Ru₂VO₅ (Pm)
functional: r2SCAN+U
largest atomic moment: 1.38 μB
magnetisation: 0.00 T
size of the spin polarisation at Fermi level: 0.00 %

LaMn₂Si₂ (I4/mmm), (001) surface
functional: r2SCAN
work function: 2.23 eV

TaVFe₂SnSb (P4̄m2)
functional: r2SCAN
volume: 17.5 Å³ per atom

Au₂SnMoS₆ (Imm2)
functional: r2SCAN+rVV10
density: 4.36 g/cm³
energy above competing phases: 378 meV/atom
cohesive energy: 3.67 eV/atom

GeSe3S (P1)
functional: r2SCAN+rVV10
density: 4.30 g/cm³
energy above competing phases: 25 meV/atom
cohesive energy: 3.23 eV/atom

MoMn₂Co₃B₃ (Pmma), (101) surface
functional: r2SCAN
surface energy: 2.83 J/m²

HfMo₂O₅ (Cc)
functional: r2SCAN
volume: 11.5 Å³ per atom

NaAgF2 (P3m1)
functional: r2SCAN
formation energy: -2.02 eV per atom

SrGaSn5 (P3m1)
functional: r2SCAN
volume: 32.4 Å³ per atom

Mn₂Be (I4/mcm)
functional: r2SCAN
remark: the magnetic order is undecided
magnetic moment: 0.00 μB per atom

CuMnOSe (Pmmn)
functional: r2SCAN+rVV10
remark: the magnetic order is undecided
largest atomic moment: 3.52 μB
magnetisation: 0.00 T
size of the spin polarisation at Fermi level: 0.00 %
lead of parallel spins over the best other order: -3 meV per magnetic atom

Sc₃MoN₅ (P1̄)
functional: r2SCAN
density: 4.60 g/cm³
energy above competing phases: 157 meV/atom
cohesive energy: 6.08 eV/atom

Ru₃AlSb₄ (P4̄n2)
functional: r2SCAN+rVV10
magnetic moment: 0.00 μB per atom

BaZnTi₂N₄ (P2₁3)
functional: r2SCAN
formation energy: -1.27 eV per atom

AlPO₄ (P6₄22)
functional: r2SCAN
magnetic moment: 0.00 μB per atom

Al₂TaO₅ (P1̄)
functional: r2SCAN
computed band gap: 0.89 eV

KNiO₂ (C2/m)
functional: r2SCANh
formation energy: -1.38 eV per atom

Ba₂Ru₂ZnSb₄ (Pm)
functional: r2SCAN
volume: 27.3 Å³ per atom

CuAuGa₂Al₂ (R3̄m), (011̄2) surface
functional: r2SCAN
surface energy: 1.06 J/m²

CsAg₂F₅ (C2/c)
functional: HSE06
computed least direct gap: 2.37 eV

rock-salt TiN (Fm-3m)
functional: r2SCAN
magnetic moment: 0.00 μB per atom

CoTi₂WN₅ (P1)
functional: r2SCAN
remark: the magnetic order is undecided
magnetic moment: 0.22 μB per atom

ZrRuF8 (P21/c)
functional: r2SCAN+rVV10
formation energy: -2.96 eV per atom

C₂NF₃ (R3m)
functional: G0W0 from r2SCAN
computed least direct gap by G0W0 with spin-orbit coupling: 13.28 eV
computed excess of the least direct gap over the band gap by G0W0 with spin-orbit coupling: 0.00 eV

Be₂GeON₂ (P3m1)
functional: r2SCAN
formation energy: -1.32 eV per atom

Mg₂HfSnN₄ (I4̄)
functional: r2SCAN+rVV10
magnetic moment: 0.00 μB per atom

WNi2B2 (C2/m)
functional: PBEsol
formation energy: -0.34 eV per atom

AlVO3 (C2/c)
functional: r2SCAN+U
bulk modulus: 195 GPa

TaRh₃Ge₃ (P6₃/mmc)
functional: r2SCAN
magnetic moment: 0.00 μB per atom

NaBaSb (P6̄2m)
functional: r2SCAN+rVV10
formation energy: -1.07 eV per atom

MnAu₂Sn₃ (P3m1)
functional: r2SCAN
largest atomic moment: 4.24 μB
magnetisation: 0.33 T
size of the spin polarisation at Fermi level: 10 %

CuSe (P3̄m1)
functional: r2SCAN
bulk modulus: 74 GPa